Simulation summary

ZnTe (F-43m) with Ga on 3.12% of the Zn sites (5.6×10²⁰ cm⁻³), periodic array of neutral dopants, at the undoped r2SCAN+rVV10 lattice, site symmetry -43m by r²SCAN (remark: not checked against measurements) => mean nearest-neighbor distance of Ga 2.759 Å, displacement of Ga from the lattice site 0.00 Å, magnetic moment per dopant 0.93 μB, mean nearest-neighbor distance of the replaced atom in the undoped host 2.633 Å